Simulation summary

Crystal, Symmetry, Functional, Result
BaAu2O4, #88, DFT-r2SCAN, average Bader volume of Ba 23.4 Å3; average Bader volume of Au 17.0 Å3; average Bader volume of O 12.5 Å3
wurtzite MgSe, P63mc, r²SCAN+rVV10, average Bader volume of Mg 6.8 Å3; average Bader volume of Se 45.3 Å3
LaRh5P3, Cmcm, DFT-r2SCAN, average Bader volume of La 21.1 Å3; average Bader volume of Rh 15.8 Å3; average Bader volume of P 14.2 Å3
MnCrN2, #194, DFT-r2SCAN, average Bader volume of Mn 8.0 Å3; average Bader volume of Cr 7.7 Å3; average Bader volume of N 9.9 Å3